| Formula | Symmetry | Case | Method | Remark | Result |
|---|---|---|---|---|---|
| half-Heusler LuPtBi | - | - | DFT (r2SCAN) | - | density of states within about 0.2 eV of the Fermi level 0.048 states/eV per atom; shear modulus (Hill average) 45.39 GPa; Young's modulus (Hill average) 118.8 GPa; elastic constant C11 161.2 GPa; elastic constant C12 75.04 GPa; elastic constant C44 47.00 GPa |
| C2 Cs2 Mg1 O6 | R-3m | - | DFT (r2SCAN) | - | lowest optical phonon at the zone centre (negative if imaginary) 54.59 cm⁻¹ |
| Cu1 Mg4 Rh3 | R-3m | - | DFT (r2SCAN) | - | formation energy -0.42 eV/atom |
| Cs1 O6 Rb1 | Cmmm | - | MACE-MPA-0 (machine-learned potential) | doubtful: it relaxed to a cell whose proportions differ from the given one's by over 8% | formation energy -0.87 eV/atom |
| Ga1 Ge2 In1 O7 | Imma | - | MACE-MPA-0 (machine-learned potential) | - | volume 10.4 Å³/atom |
| Al3 As5 Ga2 | R3m | - | GFN1-xTB (tight binding) | - | lowest optical phonon at the zone centre (negative if imaginary) 37.23 cm⁻¹ |
| Au1 Br7 Pb1 Sn1 | P1 | - | r2SCAN-L | - | theoretical band gap 0.97 eV |
| Fe6 Pb1 Si1 | P4/mmm | - | PET-OMat-S (machine-learned potential) | - | lowest optical phonon at the zone centre (negative if imaginary) 80.19 cm⁻¹ |
| Ca1 Ge1 Te2 | P4/mmm | - | PET-MAD-S 1.6 (machine-learned potential) | - | lowest optical phonon at the zone centre (negative if imaginary) -120.1 cm⁻¹ |
| Cd2 Hg2 Mg1 Se5 | I-4m2 | - | HISS | - | elastic constant C13 47.55 GPa; elastic constant C33 66.52 GPa; elastic constant C44 25.90 GPa; Poisson's ratio (Hill average) 0.353; longitudinal speed of sound in a polycrystal 3.557 km/s; transverse speed of sound in a polycrystal 1.696 km/s |
| Cd2 Hg1 Mg1 S4 | Pmm2 | - | hybrid DFT (HSE06) | - | formation energy -0.85 eV/atom |
| Ag1 Cu3 | Cmmm | - | TM | - | volume 12.8 Å³/atom |
| As4 Mg1 Pb2 Zn1 | I-4 | - | MACE-MPA-0 (machine-learned potential) | - | formation energy -0.06 eV/atom |
| Ge1 V5 | Cmmm | - | mBEEF | - | formation energy -0.24 eV/atom |
| Cu1 Rb1 S1 | Cmcm | - | r2SCAN+D4 | - | volume 32.8 Å³/atom |
| Au2ZnSnS3Te | Cm | on the lattice of Au2CdSnS3Te | DFT (r2SCAN) | without LO-TO splitting | highest zone-center phonon 324 cm-1 |